1. wurtzite MgTe (P63mc): a fit to the RPA's screening (on r²SCAN's bands) screening wavenumber 1.09 Å⁻¹
2. KAgSn3 (I4mm): r²SCAN+rVV10 magnetic moment per atom 0.00 Bohr magnetons per atom
3. LiTaO2 (P63/mmc): r²SCAN with spin-orbit coupling r2SCAN spin splitting at the valence band maximum 0.000 meV, r²SCAN linear spin-splitting constant α_VBM 0.00 eV Å, Rashba-like share of the spin pattern at the top of the valence band (r2SCAN meta-GGA) 0.00 %, r2SCAN spin splitting at the conduction band minimum 0.000 meV, linear-in-k spin-splitting parameter of the conduction band edge from r²SCAN 0.00 eV Å
4. stannite-type CdCu2SiTe4: optB86b-vdW magnetic moment per atom 0.00 Bohr magnetons per atom
5. K2PdS2 (Immm, No. 71): r2SCAN weighted surface energy γ̄ (Wulff shape) 0.43 J/m2, percentage area of the main crystallographic form in the equilibrium habit 54 %, ECS flatness 1.22, elongation of the Wulff shape 1.736, Wulff shape sphericity Ψ 0.87, E_f of a 5 nm nanoparticle -0.992 eV per atom
6. Bi2I4O13 (P212121, No. 19): r2SCAN r2SCAN high-frequency relative permittivity 4.67
7. CCu12Ni24 (R-3, No. 148), no spin: r2SCAN calculated density 9.23 g/cm³, atomization energy per atom 4.41 eV per atom, density of states at the Fermi level 1.511 per eV per atom
8. BaCu (P63/mmc): vdW-DF3-opt2 energy barrier for interlayer sliding 1.13 meV Å⁻², energy barrier for interlayer sliding at the more resistant gap if two exist 1.13 meV Å⁻²